Simulation summary

Within r2SCAN+rVV10 with HSE06 band edges, Sr at the Sb position in rhombohedral antimony telluride (R-3m) (in the growth that favours it most, with chemical potentials relative to the elements of -4.04 eV for Sr and -0.33 eV for Sb) (remark: an unsure finite-size correction; not checked against measurements) is found to have a formation energy with Fermi level at valence band top (charge -1) of 0.63 eV and a formation energy with Fermi level in mid gap of 0.41 eV.

Within HSE06 on r2SCAN geometries, an O atom (bonded to 4 In; 3.38 Å from the defect) at an O vacancy (charge +2; the missing O was bonded to 4 In; nearest metals In at 2.3 Å, In at 2.7 Å, In at 2.7 Å, In at 2.8 Å and In at 3.4 Å) in a-InZnO (In:Zn = 5:1) (remark: such values missed their lab check; a learned potential made the glass) is found to have a quadrupole coupling C_Q of ¹⁷O of 2.04 MHz.

Within HSE06, Si replacing Hf in the TiN(001) / a-HfO$_2$ / TiN(001) stack (3.1 Å from the electrode's outer plane at interface 1, in the amorphous HfO2, at a site bonded to 1 N + 5 O, 8.6×10¹³ per cm²) (remark: one site in one model; the defect moves or rebonds away from this site) is found to have a number of Bader electrons that the electrode gains from the defect of -0.08 and a Bader charge of the Si atom of 3.30 e.

Within r²SCAN, an O atom (bonded to 2 Ga and 1 Zn; 3.87 Å from the defect) at interstitial H (charge +1; as a hydroxyl; nearest metals Zn at 2.4 Å, Ga at 2.4 Å, Ga at 2.5 Å, Zn at 2.6 Å and Ga at 2.7 Å) in amorphous Ga-Zn oxide (Ga:Zn = 2:1) (remark: not checked against measurements; a learned potential made the glass; without the cell's charged background, about 0.2 eV higher per unit of positive charge; with the core hole its sign may differ) is found to have an initial-state O 1s binding-energy shift (relative to its element's mean in the defect-free film) of -0.05 eV and an initial-state O 1s binding-energy shift (relative to the same atom without the defect) of 0.17 eV.

gaseous MoCl2(NCMe)2 (name: bis(acetonitrile)dichloromolybdenum) was studied in PBE0-D3(BJ)//ωB97X-D3(BJ) (remark: not checked against measurements), where its anion vertical detachment energy (the anion is rearranged) equals 3.03 eV.

the gas-phase ligand exchange MoH2(EtCp)2 + AlH3 → MoH3(EtCp) + AlH2(EtCp) was studied in PBE0-D3(BJ)//ωB97X-D3(BJ) (remark: not checked against measurements; the saddle lies below the separated products), where its activation enthalpy at 298 K (from separated reactants, triplet path) equals 81.1 kJ/mol.

The etch step Br(g) → Br (on its neighbour Si), with the surface's Si-Si parted (the first reaction of Br• near the Si-Si dimer bond of (*Si)2(*SiF)SiF) on Si(100)-(2×1) surface with every surface dimer terminated by one F per atom (1.18 nm² cell) was studied in rev-vdW-DF2//r2SCAN+rVV10 (remark: r2SCAN+rVV10 missed its lab check on barriers; a barrierless path may exist; a lower path may exist; another bond may react more easily; its electronic state is in doubt; other bonds change too; semilocal DFT tends to lower or remove radicals' barriers; the etchant has already bound at the start; the path was followed in a higher electronic state; the saddle covers only part of the step; the saddle may be that of another motion), where its reverse barrier equals 0.10 eV.

Within PBEsol on HSE06 geometries, the complex formed by N at the O position and Ge at the Al position in alpha-alumina (R-3c) (charge -1, spin 1/2, about C1 symmetry) (remark: this charge is never the stable one) is found to have a net spin on all the Al atoms of 0.04 electrons, a net spin on all the Ge atoms of 0.39 electrons, a net spin on all the N atoms of 0.10 electrons and a net spin on all the O atoms of 0.47 electrons.

Within LAK on r2SCAN geometries, an O atom (bonded to 1 In and 3 Ga at 1.86 to 2.32 Å) in a-InGaO (In:Ga = 1:2) (defect-free, quenched sample 6) (remark: such values missed their lab check; a learned potential made the glass) is found to have a quadrupole coupling C_Q of ¹⁷O of -4.30 MHz.

Within r²SCAN, an In atom (bonded to 6 O; 3.61 Å from the defect) at an O vacancy holding one H (charge -1; as H on metal; the missing O was bonded to 2 In and 1 Ga; nearest metals In at 1.8 Å, In at 1.8 Å, Ga at 2.1 Å, In at 3.1 Å and Ga at 3.2 Å) in a-In–Ga–Zn–O with cation ratio In:Ga:Zn = 4:2:3 (remark: such values missed their lab check, which had only other elements; a learned potential made the glass; it may ionize in a larger cell; metals trap two of the electrons, and in HSE06 such forms are almost never as stable as charge +1) is found to have a quadrupole coupling C_Q of ¹¹⁵In of 224 MHz and a field-gradient asymmetry η of 0.22.

Re on Zn's site in wurtzite ZnO (P63mc) (net spin 1 μB at charge +4 and 2 μB at charge +3) was studied in HSE06 + one-dimensional multiphonon theory (remark: an unsure charge correction; the carrier changes its orbital on the way; from an extrapolated curve; other routes probably dominate; such values missed their lab check badly, and real capture can be far faster), where its direct multiphonon capture cross-section at 300 K (electron capture at charge +4) equals 9.9e-21 cm², its direct multiphonon capture cross-section at 150 K (electron capture at charge +4) equals 4.3e-22 cm², its direct multiphonon capture cross-section at 450 K (electron capture at charge +4) equals 1.2e-19 cm², its direct multiphonon capture coefficient at 300 K (electron capture at charge +4) equals 2.3e-13 cm³/s and its activation energy of the capture cross-section near 300 K (electron capture at charge +4) equals 0.15 eV.

Within r²SCAN, Si on Sb's site at the Al core of the 30° Shockley partial in AlSb (F-43m) (Burgers vector 1/6⟨112⟩, line along ⟨110⟩, glide plane (111), core structure: glide set, with its core atoms paired along the line, one defect per 17.5 Å of line) (remark: this method missed its lab check in Si; only the best place tried, as it's hardly bound or is repelled; includes the potential of a charged line, which depends on the cell) is found to have a binding energy to the dislocation (positive if they attract, charge -1) of -0.05 eV.

Al(N(CH3)2)3 adsorbed on Al-terminated NiAl(100) was studied in RPBE//rev-vdW-DF2 (remark: the same calculation in rev-vdW-DF2 missed its lab check on binding energies), where its harmonic free energy of adsorption at 10 Pa (200 °C) equals -0.21 eV, its harmonic free energy of adsorption at 10 Pa (300 °C) equals 0.09 eV and its harmonic free energy of adsorption at 10 Pa (400 °C) equals 0.40 eV.

Within optB86b-vdW, SnSSe (S-Sn-Se upward) on SnS$_2$, AbC BaC stacked heterobilayer (sites lettered from the bottom, anions in capitals, strained to a common lattice) (remark: not checked against measurements) is found to have an electrostatic potential step (vacuum above minus below) of 305.6 mV, an interlayer shear mode of rigid layers of 20.1 cm-1 and an interlayer breathing mode of rigid layers of 30.9 cm-1.

Within r2SCAN+rVV10, InMe3 adsorbed on GaAs(110), with one OH on each top Ga and one H on each top As (coverage 0.74 per nm², intact) (remark: the surface is metastable, as it has a lower form; at best metastable, as a reacted form is lower in r2SCAN+rVV10) is found to have a deformation energy of the surface of 0.16 eV, a deformation energy of the adsorbate of 0.13 eV, an interaction energy of the deformed adsorbate and surface of -1.41 eV and a nonlocal dispersion term of the adsorption energy of -0.33 eV.

An In atom (bonded to 5 O; to 6 O without the defect; 2.44 Å from the defect) at an O vacancy with one H 2.7 Å away (charge -1; as H on metal; the missing O was bonded to 3 In and 1 Zn; the metals nearest to the vacant site are In at 1.5 Å, In at 2.1 Å, Zn at 2.2 Å, In at 2.4 Å and In at 3.7 Å) in amorphous In-Zn oxide (In:Zn = 2:1) was studied in LAK on r2SCAN geometries (remark: such values missed their lab check, which had only other elements; a learned potential made the glass; it may ionize in a larger cell; metals trap two of the electrons, and in HSE06 such forms are almost never as stable as charge +1), where its quadrupole coupling C_Q of ¹¹⁵In equals 220 MHz.

Within binary-encounter-Bethe (BEB) theory on G0W0 levels//ωB97X-D3(BJ), gaseous BMe2(OiPr) (name: isopropoxydimethylborane) (remark: not checked against measurements) is found to have a total electron-impact ionization cross section at 12 eV of 0.217 Å², a total electron-impact ionization cross section at 15 eV of 1.70 Å², a total electron-impact ionization cross section at 20 eV of 5.92 Å², a total electron-impact ionization cross section at 30 eV of 12.2 Å², a total electron-impact ionization cross section at 50 eV of 17.4 Å² and a total electron-impact ionization cross section at 70 eV of 18.6 Å².

the gas-phase ion-pair formation e⁻ + YCl3(NCMe) → YCl2(NCMe)⁺ + Cl⁻ + e⁻ (NCMe: acetonitrile) was studied in CCSD(T)//ωB97X-D3(BJ) (remark: not checked against measurements), where its thermochemical threshold energy at 0 K equals 7.40 eV.

An N atom (bonded to 1 N at 1.52 Å and 3 Ga at 2.02 to 2.10 Å; 1.6 Å from the defect's centre; 6.4 Å into the GaN from the interface at the N face (000-1) of GaN) at a Ga vacancy (charge +3; 6.1 Å into the GaN from the interface at the Ga face (0001) of GaN) in a stack of Al$_2$O$_3$/GaN(0001) was studied in HSE06 (remark: one small model of the interface; the glass has partly ordered; atoms move off their sites), where its intrinsic-atomic-orbital (IAO) charge of N (ground state) equals -0.55 e.

a tetragonal BaTiO$_3$(001) thin film (space group P4mm) with platinum (001) top and bottom electrodes shorted together (17 cation planes thick, ending in TiO2, fcc Pt strained to fit the film, abrupt single-domain model, with Al in place of all the outermost cations at its top interface, polarized toward the top interface, reached by spontaneous reversal from the opposite polarity) was studied in PBEsol on r2SCAN+rVV10 geometries (remark: not checked against measurements; carriers spilled into the film in r2SCAN+rVV10, so barriers and fields reflect a pinned band edge, not the interface; carriers spilled into the film in r2SCAN+rVV10, so barriers and fields reflect a pinned band edge, not the interface in the reference capacitor), where its shift of the top interface's electron barrier from the stoichiometric interface's (with the stoichiometric capacitor polarized the opposite way) equals -0.44 eV.

Within r²SCAN, amorphous GeS$_2$ with one added Mo atom (charge 0, mean over cells) (remark: a learned potential made the glass; the guest binds to a flaw of the glass in some cells) is found to have a Bader charge of Mo (at the start of migration) of 1.43 e, a net spin moment (at the start of migration) of 0.0 μB, a distance from Mo to its nearest atom (at the start of migration) of 2.11 Å and a strain energy of the glass (at the start of migration) of 5.30 eV.

Within r²SCAN, ZrSi2 (Cmcm) (C49 structure, axes c < a < b, in tension along [001], other stresses relaxed) (remark: past the first instability in r2SCAN) is found to have a stiffness of the softest long-wavelength acoustic wave (at 10% tensile strain) of 45.7 GPa, a stiffness of the softest long-wavelength acoustic wave (at 15% tensile strain) of 27.6 GPa and a stiffness of the softest long-wavelength acoustic wave (at 22.5% tensile strain) of -84.0 GPa.

Within RPBE, W diffusion along the (11-22)[1-100] symmetric tilt grain boundary in hcp Ru (remark: the same calculation in r2SCAN missed its lab check) is found to have a segregation energy from its most stable site in bulk Ru (negative if bound) of -0.14 eV.

Sc on Al's site next to interstitial N in wurtzite AlN (P63mc) (charge 0, spin 1/2, about Cs symmetry, nucleus: Al with 4 N at 1.81 to 1.87 Å, 1.81 Å from the atom with the most spin, mean of 2 alike) was studied in PBEsol on HSE06 geometries (remark: the isotropic part lacks core polarization), where its isotropic ²⁷Al hyperfine coupling a equals 46.7 MHz and its axial ²⁷Al hyperfine coupling b (A∥ = a + 2b) equals 6.27 MHz.

A vacant Cd site in sphalerite-type cadmium telluride (net spin 0 μB at charge 0 and 1 μB at charge -1) was studied in r²SCAN (remark: the spin is unsure; one charge is never the lowest (negative U); one vibration describes it poorly; such values missed their lab check), where its effective phonon energy (charge 0, along the 0/-1 configuration coordinate) equals 13 meV, its Huang Rhys factor (charge -1, from the geometry of charge 0) equals 100 and its effective phonon energy (charge -1, along the 0/-1 configuration coordinate) equals 15 meV.

a near-interface Al-Sn bond in amorphous Al$_2$O$_3$/SnO(001) (0.7 Å into the SnO from interface 1, total charge +1, reaction: Al-H-Sn → Al-Sn + H on a nearby anion) was studied in HISS + transition-state theory with a kT/h prefactor (remark: one path at one site in one model; not checked against measurements), where its log10 of the zero-point-corrected forward rate per second (at 125 °C) equals 5.7, its log10 of the zero-point-corrected forward rate per second (at 400 °C) equals 8.9, its log10 of the zero-point-corrected reverse rate per second (at 125 °C) equals -7.7 and its log10 of the zero-point-corrected reverse rate per second (at 400 °C) equals 0.9.

Within RPBE on rescaled r2SCAN geometries, a free-standing 3.11 nm thick (111) film of Ir (Fm-3m) (14 atomic layers, with 7.8 N atoms/nm² adsorbed in an ordered layer on the top face) (remark: not checked against measurements) is found to have an adsorption energy per N atom (against ½ N2, negative if bound, without zero-point energy) of 0.53 eV.

Within r²SCAN, polar orthorhombic (Pca21) ZrO$_2$ with Ga on 6.25% of the cation sites and compensating vacancies on 1.56% of the O sites (clamped to the polar phase's (001) plane at -2% biaxial strain, in its own lowest orientation, one quasi-random Zr30Ga2O63 cell) (remark: not checked against measurements) is found to have a shortest edge of the pseudocubic cell of 4.960 Å, a middle edge of the pseudocubic cell of 5.175 Å and a longest edge of the pseudocubic cell of 5.298 Å.

Within r²SCAN, Fe at the bcc Mo Σ5 (210)[001] symmetric tilt GB (one solute atom per 0.89 nm²) (remark: only its sign was checked against measurements) is found to have a Rice-Wang change in the work of separation per solute atom (negative if embrittling) (solute left where the cleavage finds it) of -0.32 eV and a change in the work of separation per area (solute left where the cleavage finds it) of -0.06 J/m².

CCCC(CF$_3$)O* dissociating to CCCC(CF$_2$)O* + F* on Al/Cu-terminated θ-CuAl$_2$(101) was studied in rev-vdW-DF2 (remark: not checked against measurements; the surface itself rearranges), where its reaction energy (each species adsorbed separately) equals -1.07 eV.

Within r²SCAN, amorphous W$_{50}$Si$_{20}$N$_{30}$ with one added B atom (relaxed from the largest voids, mean over sites) (remark: a learned potential made the glass) is found to have a Bader charge of B (at the easiest hop's saddle) of -0.37 e, a Bader volume of B (at the easiest hop's saddle) of 9.3 Å³, a magnetic moment of B (at the easiest hop's saddle) of 0 μB and a distance from B to its nearest atom (at the easiest hop's saddle) of 1.79 Å.

C on Si's site near the interface of nitrided SiO2 on the polar faces of 4H-SiC (1.1 Å into the 4H-SiC from interface 2, the C face, (000-1), of 4H-SiC against nitrided SiO2, at a site bonded to 2 C + 2 N) was studied in HSE06 (remark: one site in one model; this method missed its lab check), where its transition level above valence band of 4H-SiC (-1/-2) equals 2.35 eV, its transition level below conduction band of 4H-SiC (-1/-2) equals 0.78 eV, its transition level above valence band of amorphous SiO2 (-1/-2) equals 4.64 eV and its transition level below conduction band of amorphous SiO2 (-1/-2) equals 2.84 eV.